Sr2PbTiO6 (space group P4mm)
functional: LDA
remark: doubtful: it includes the strain energy of another functional's geometry
energy per atom referenced to the P4/mmm structure: -2.41 meV per atom

ordered W₀.₅Mo₀.₅ (space group R3̄m)
functional: r²SCAN
remark: doubtful: it includes the strain energy of another functional's geometry
energy per atom referenced to the P4/mmm structure: 438.3 meV per atom

Ba₂ZrTiO₆ (barium zirconium titanium oxide) (space group Fm3̄m)
functional: PBE
energy per atom referenced to the P4/mmm structure: -10.47 meV per atom

HfW intermetallic (space group R3̄m)
functional: MS2
remark: doubtful: it includes the strain energy of another functional's geometry
energy per atom referenced to the P4/mmm structure: 90.73 meV per atom

SrCaZr₂O₆ (strontium calcium zirconium oxide) (space group Imm2)
functional: PBE
energy per atom referenced to the P4/mmm structure: -95.91 meV per atom

Pb2ZrNbO6 (space group P4mm)
functional: AM05
remark: doubtful: it includes the strain energy of another functional's geometry
energy per atom referenced to the P4/mmm structure: -11.89 meV per atom

NaBiTe₂ (sodium bismuth telluride) (space group R3̄m)
functional: r²SCAN
energy per atom referenced to the P4/mmm structure: -128.7 meV per atom

indium monoantimonide-I
functional: SCAN
remark: doubtful: it includes the strain energy of another functional's geometry
energy per atom referenced to the P4/mmm structure: -305.0 meV per atom

CdCoO3 (space group P4/mmm), started as P4/mbm
functional: PBE
remark: doubtful: it includes the strain energy of another functional's geometry
energy per atom referenced to the P4/mmm structure: -0.03 meV per atom

Sr₂SnTiO₆ (strontium tin titanium oxide) (space group I4/m)
functional: SevenNet-0 (machine-learned potential)
energy per atom referenced to the P4/mmm structure: -17.98 meV per atom

Ce₃ZrO₈ (cerium zirconium oxide) (space group P4/mmm), input structure in space group P4̄m2
functional: PBEsol
energy per atom referenced to the P4/mmm structure: 0.00 meV per atom

ordered Mg₀.₅Zn₀.₅O (space group P3m1)
functional: PET-OMAD-S+D3(BJ) (machine-learned potential)
energy per atom referenced to the P4/mmm structure: 55.58 meV per atom